Calculated properties

Co3Ni (space group No. 221), (111) facet, top layer Co3Ni, then Co3Ni / r²SCAN / moment within spheres of topmost atoms (Co) 2.03 μB / moment within spheres of topmost atoms (Ni) 0.79 μB
K2TiF5 (space group No. 62), (001) facet, top layer K, then 2 F, K and 2 F / r²SCAN+U / moment within spheres of topmost atoms (Ti) 0.71 μB
C14H18Cu2N2O14 (space group No. 2), (01-1) facet, top layer H (out of HO), then HO, 2 H, 2 H, O (out of HO) and H / r²SCAN+rVV10 / moment within spheres of topmost atoms (Cu) 0.68 μB
YIrO4 (space group No. 14), (001) facet, top layer O, then Y / r²SCAN / moment within spheres of topmost atoms (Ir) 0.66 μB
Cr5Al2C3 (space group No. 166), (01-12) facet, top layer Al, then Cr, Cr, C and CrC / r²SCAN / moment within spheres of topmost atoms (Cr) 1.99 μB
Sr3ScCrO6 (space group No. 167), (11-20) facet, top layer 2 Sr, then 2 O / r²SCAN+U / moment within spheres of topmost atoms (Cr) 2.36 μB
Mn3WO6 (space group No. 148), (01-12) facet, top layer MnO2, then Mn / r²SCAN+U / moment within spheres of topmost atoms (Mn) 3.93 μB
Cr2TiTe4 (space group No. 12), (20-1) facet, top layer Te, then Cr / r²SCAN+rVV10 / moment within spheres of topmost atoms (Cr) 3.49 μB / moment within spheres of topmost atoms (Ti) 1.10 μB
GdNiIn2 (space group Cmcm), (100) surface, ending in GdNiIn2 over GdNiIn2 / r²SCAN / moment within spheres of topmost atoms (Gd) 7.18 μB
MnPdO4 (space group C2/m), (100) surface, ending in 2 O over MnPd / r²SCAN+U+rVV10 / moment within spheres of topmost atoms (Mn) 2.72 μB
PuSbTe (space group P4/nmm), (101) surface, ending in Te over Sb / r²SCAN+rVV10 / moment within spheres of topmost atoms (Pu) 5.04 μB
ScZrIn (space group No. 194), (10-10) facet, top layer ScIn, then 2 Zr / r²SCAN / moment within spheres of topmost atoms (Zr) 0.51 μB
Ag2FeSnSe4 (space group No. 31), (100) facet, top layer half a layer of Ag2Se2, then FeSnSe2 / r²SCAN+rVV10 / moment within spheres of topmost atoms (Fe) 3.41 μB
Ag2PdIrF8 (space group No. 2), (010) facet, top layer Ag, then F / r²SCAN / moment within spheres of topmost atoms (Ir) 0.46 μB
Cr3Co (space group Pm-3n), (111) surface, ending in half a plane of Cr over Co / r²SCAN / moment within spheres of topmost atoms (Cr) 3.39 μB / moment within spheres of topmost atoms (Co) 1.51 μB
GdZnSn2 (space group No. 129), (112) facet, top layer Sn, then Gd2Zn2Sn2 / r²SCAN / moment within spheres of topmost atoms (Gd) 7.15 μB
Fe5Al2Si (space group No. 139), (100) facet, top layer Fe5Al2Si, then Fe5Al2Si / r²SCAN / moment within spheres of topmost atoms (Fe) 2.68 μB
Fe3Ir (space group Fm-3m), (111) surface, ending in half a plane of Fe over Fe and Ir / r²SCAN / moment within spheres of topmost atoms (Fe) 3.06 μB / moment within spheres of topmost atoms (Ir) 0.84 μB
EuMoO4F (space group No. 14), (010) facet, top layer O, then O / r²SCAN / moment within spheres of topmost atoms (Eu) 5.93 μB
MnCoRhGa (space group No. 216), (110) facet, top layer MnCoRhGa, then MnCoRhGa / r²SCAN / moment within spheres of topmost atoms (Mn) 3.94 μB / moment within spheres of topmost atoms (Co) 1.68 μB
SrGd2O4 (space group No. 62), (100) facet, top layer half a layer of Sr, then O, O and Gd / r²SCAN / moment within spheres of topmost atoms (Gd) 6.82 μB
2H-copper(I) chromite, (10-10) facet, top layer CuO2, then 2 Cr / r²SCAN+U / moment within spheres of topmost atoms (Cr) 2.37 μB
RbBaMnO4 (space group Pnma), (101) surface, ending in 2 O over Rb / r²SCAN+U / moment within spheres of topmost atoms (Mn) 1.52 μB
CsTiBr3 (space group C2/m), (010) surface, ending in half a plane of Br over CsTiBr / r²SCAN+U+rVV10 / moment within spheres of topmost atoms (Ti) 1.60 μB